crystal	space group	case	theory	remark	result
Sc2H2ClBr3	P3m1, no. 156	-	rVV10	without LO-TO splitting	highest phonon wavenumber at q = 0 (without LO–TO splitting) 1070 cm⁻¹
RuLiF6	P312, no. 149	+2% biaxial strain in the (11-20) plane	vdW-DF-C09	-	average volume per atom 12 A^3/atom
Mo2LaSi2C	P4/mmm, no. 123	+2.4% uniaxial strain along [110], other dimensions held	PET-OMAD-S (machine-learned potential)	-	lowest optical phonon frequency at Γ (imaginary shown as negative) 101.4 cm⁻¹
Zn3Cd3S2Se4	P3m1, no. 156	-	v2-sregTM	-	reciprocal of the direction-averaged inverse hole effective mass 0.349 m0